Computed values

Pt-site Nb in Cu3Au-type Pt3Mn (1 in 24) was studied in DFT (PBEsol), where its average DOS within approximately ±0.4 eV of the Fermi level equals 0.750 states/eV per atom, its spin polarization around the Fermi energy equals 28.88 % and its max. atomic spin moment ms equals 3.773 Bohr magnetons. Within r2SCAN meta-GGA, Al5Ag3 (space group P4mm) is found to have a lattice constant a of 2.863 Å and a lattice constant c of 15.91 Å.